When cubic IrNiY2 (Fm-3m, #225) is calculated with r2SCAN, the average Bader volume per Y atom is 14.6 Å3, the average Bader volume per Ni atom is 19.9 Å3 and the average Bader volume per Ir atom is 29.3 Å3.

We ran r2SCAN on Mn3TiSe6 (R3) and found that its average Bader volume per Mn atom is 11.6 Å3, its average Bader volume per Ti atom is 10.0 Å3 and its average Bader volume per Se atom is 28.2 Å3.

When hexagonal CTeY2 (P63/mmc, #194) is calculated with r2SCAN, the average Bader volume per Y atom is 15.2 Å3, the average Bader volume per C atom is 22.8 Å3 and the average Bader volume per Te atom is 36.6 Å3.

We ran r2SCAN+rVV10 on monoclinic AgBaTe3Y (P21/m, #11) and found that its average Bader volume per Ag atom is 21.4 Å3, its average Bader volume per Ba atom is 28.6 Å3, its average Bader volume per Y atom is 16.4 Å3 and its average Bader volume per Te atom is 44.3 Å3.

We ran r2SCAN on monoclinic Au3Mg9Y (C2/m, #12) and found that its average Bader volume per Y atom is 20.9 Å3, its average Bader volume per Mg atom is 10.1 Å3 and its average Bader volume per Au atom is 50.9 Å3.

We ran r2SCAN+U on tetragonal La2Mn4O11Sr2 (I4/mmm, #139) and found that its average Bader volume per Sr atom is 16.1 Å3, its average Bader volume per La atom is 17.9 Å3, its average Bader volume per Mn atom is 8.4 Å3 and its average Bader volume per O atom is 12.2 Å3.

We ran r2SCAN on BiGaRuO6 (P42nm) and found that its average Bader volume per Bi atom is 13.4 Å3, its average Bader volume per Ga atom is 7.2 Å3, its average Bader volume per Ru atom is 10.5 Å3 and its average Bader volume per O atom is 12.1 Å3.

When triclinic Ag2SbTe2 (P-1, #2) is calculated with r2SCAN+rVV10, the average Bader volume per Ag atom is 20.2 Å3, the average Bader volume per Sb atom is 31.6 Å3 and the average Bader volume per Te atom is 34.3 Å3.

When tetragonal Al12GaZn3 (P4/mmm, #123) is calculated with r2SCAN, the average Bader volume per Zn atom is 17.3 Å3, the average Bader volume per Ga atom is 20.0 Å3 and the average Bader volume per Al atom is 15.0 Å3.

When triclinic C12H13Cl3N4O (P-1, #2) is calculated with r2SCAN+rVV10, the average Bader volume per C atom is 9.4 Å3, the average Bader volume per H atom is 5.9 Å3, the average Bader volume per O atom is 17.2 Å3, the average Bader volume per N atom is 12.6 Å3 and the average Bader volume per Cl atom is 29.7 Å3.

We ran r2SCAN+rVV10 on monoclinic C10H11BrO3 (Cc, #9) and found that its average Bader volume per C atom is 8.8 Å3, its average Bader volume per H atom is 6.3 Å3, its average Bader volume per O atom is 13.2 Å3 and its average Bader volume per Br atom is 36.1 Å3.

We ran r2SCAN+rVV10 on orthorhombic Ba2MgSnTe5 (Cmc21, #36) and found that its average Bader volume per Ba atom is 28.5 Å3, its average Bader volume per Mg atom is 7.7 Å3, its average Bader volume per Sn atom is 25.4 Å3 and its average Bader volume per Te atom is 46.6 Å3.

We ran r2SCAN on tetragonal Cu5Ni4Pt4 (I4/m, #87) and found that its average Bader volume per Ni atom is 10.6 Å3, its average Bader volume per Pt atom is 16.9 Å3 and its average Bader volume per Cu atom is 10.4 Å3.

When orthorhombic C7H7I2N (Pbcn, #60) is calculated with r2SCAN+rVV10, the average Bader volume per C atom is 9.5 Å3, the average Bader volume per H atom is 6.5 Å3, the average Bader volume per N atom is 15.9 Å3 and the average Bader volume per I atom is 46.0 Å3.

When monoclinic ordered K0.5NaLi0.5FeTiSi4O12 (Cc, #9) is calculated with r2SCAN+U, the average Bader volume per O atom is 15.4 Å3.

We ran r2SCAN+U on trigonal Br9Cd2Cs3Pu (P-3m1, #164) and found that its average Bader volume per Cs atom is 42.2 Å3, its average Bader volume per Cd atom is 18.2 Å3, its average Bader volume per Pu atom is 22.6 Å3 and its average Bader volume per Br atom is 40.5 Å3.